{"compound": "B4Ni", "space_group": "#166", "method": "vdW-DF3-opt2", "D(E) averaged from about 0.2 eV below to about 0.2 eV above EF [states/eV per atom]": 0.175}
{"compound": "Al2In3P3Sb2(010)", "space_group": "#8", "system": "4.2 Å film", "method": "HSE06", "theoretical energy gap [eV]": 2.34}
{"compound": "CrSi2-type Ge2Nb(0001)", "system": "6.8 Å film", "method": "HSE06", "D(E) averaged from about 0.2 eV below to about 0.2 eV above EF [states/eV per atom]": 0.680}
{"compound": "Sn3Ge2Si7", "space_group": "P3m1", "system": "Ga substituting for Sn (site 3 of 3), 1 in 9", "method": "SCAN+rVV10", "remark": "doubtful: it includes the strain energy of another functional's geometry", "energy of substitution [eV]": -0.19}
{"compound": "CuHfInPd(110)", "space_group": "#216", "system": "6.8 Å film", "method": "TM", "electron work function [eV]": 4.35}
{"compound": "Hf4RuZn3(110)", "space_group": "#123", "system": "4.6 Å film", "method": "HSE06", "theoretical energy gap [eV]": 0.00}
{"compound": "Mo2Se6W", "space_group": "#8", "method": "r²SCAN+D3(BJ)", "hole conductivity effective mass (directional harmonic mean) [mₑ]": 0.859}
{"compound": "Co2GaY2", "space_group": "#127", "system": "Co_i^0 center, 30-atom cell, from the pure elements", "method": "PBEsol", "remark": "doubtful: it relaxed to a cell whose proportions differ from the given one's by over 8%", "E_form [eV]": 0.96}
{"compound": "Cr5Mn", "space_group": "#12", "method": "PBEsol", "closest atom–atom distance [Å]": 2.413}
{"compound": "Cs2AgCl7", "space_group": "I4/mmm", "system": "(010) surface, 15.1 Å film", "method": "HSE06", "mean nearest-neighbor separation [Å]": 2.576, "film thickness (nucleus to nucleus) [Å]": 15.00, "closest atom–atom distance [Å]": 2.266}
{"compound": "CoPt5", "space_group": "Cmmm", "method": "HSE03", "net magnetic moment μ [μB/atom]": 0.67}
{"compound": "Cd4S3Te3Zn2", "space_group": "#8", "method": "PET-OMAD-S (machine-learned potential)", "isotropic shear modulus μ (Hill approximation) [GPa]": 16.32, "modulus of elasticity (Hill average) [GPa]": 44.09, "max. Γ phonon freq. (computed cell) [cm^-1]": 281.5, "polycrystalline Poisson's ratio ν (Hill average)": 0.351, "aggregate compressional wave velocity VP [km s⁻¹]": 3.616, "polycrystalline shear wave velocity [km s⁻¹]": 1.734}